r2SCAN with half a core hole run on a-InGaZnO4 at a low density of 5.24 g/cm³, O atom (neighbours Ga at 1.86 Å (which has 4 O), Zn at 1.95 Å (4 O), In at 2.11 Å (5 O)), quenched, defect-free, sample ID 1, 1 eV broadening applied, energy calibrant: measured ZnO peak (remark: such values missed their lab check; a learned potential made the glass) finished: onset of the O K-edge absorption (where the cross-section reaches 0.25 Mb) = 531.60 eV, centroid of the O K-edge absorption (over 528 to 548 eV) = 538.79 eV, peak energy of the O K-edge absorption (1st of 3 peaks) = 536.3 eV, peak energy of the O K-edge absorption (2nd of 3 peaks) = 538.2 eV, peak energy of the O K-edge absorption (3rd of 3 peaks) = 544.5 eV
r2SCAN with a full core hole run on am-Ga2O3, O atom (neighbours Ga at 1.79 Å (which has 4 O), Ga at 1.79 Å (4 O)), quenched, defect-free, sample ID 2, 1 eV broadening applied, energy calibrant: measured ZnO peak (remark: such values missed their lab check; a learned potential made the glass) finished: onset of the O K-edge absorption (where the cross-section reaches 0.25 Mb) = 531.96 eV, centroid of the O K-edge absorption (over 528 to 548 eV) = 538.87 eV, peak energy of the O K-edge absorption (1st of 3 peaks) = 534.0 eV, peak energy of the O K-edge absorption (2nd of 3 peaks) = 539.0 eV, peak energy of the O K-edge absorption (3rd of 3 peaks) = 543.3 eV
LAK with a full core hole on r2SCAN geometries run on amorphous In-Ga-Zn-O (In:Ga:Zn = 2:1:1), O atom (of a hydroxyl; neighbours In at 2.17 Å (which has 5 O), In at 2.29 Å (6 O), In at 2.37 Å (6 O); H at 0.986 Å; 0.99 Å from the defect) at interstitial H (charge +1; as a hydroxyl; nearest metals In at 2.5 Å, Ga at 2.7 Å, In at 2.7 Å, In at 2.8 Å and In at 3.1 Å), 1 eV line broadening, absolute energy scale set by the measured peak of ZnO (remark: such values missed their lab check; a learned potential made the glass) finished: onset of the O K-edge absorption (where the cross-section reaches 0.25 Mb) = 533.24 eV, centroid of the O K-edge absorption (over 528 to 548 eV) = 539.20 eV, peak energy of the O K-edge absorption (1st of 3 peaks) = 536.7 eV, peak energy of the O K-edge absorption (2nd of 3 peaks) = 540.0 eV, peak energy of the O K-edge absorption (3rd of 3 peaks) = 546.4 eV
r2SCAN with a full core hole run on amorphous In-Ga oxide (In:Ga = 1:1), O atom (of a hydroxyl; neighbours Ga at 1.92 Å (which has 5 O), In at 2.21 Å (6 O), In at 2.52 Å (6 O); H at 0.969 Å; 0.97 Å from the defect) at interstitial H (charge +1; as a hydroxyl; nearest metals Ga at 2.4 Å, In at 2.6 Å, Ga at 2.9 Å, In at 3.0 Å and In at 3.2 Å), 1 eV broadening, energy scale calibrated to ZnO's measured peak (remark: such values missed their lab check; a learned potential made the glass) finished: onset of the O K-edge absorption (where the cross-section reaches 0.25 Mb) = 534.03 eV, centroid of the O K-edge absorption (over 528 to 548 eV) = 539.50 eV, peak energy of the O K-edge absorption (1st of 2 peaks) = 535.7 eV, peak energy of the O K-edge absorption (2nd of 2 peaks) = 539.1 eV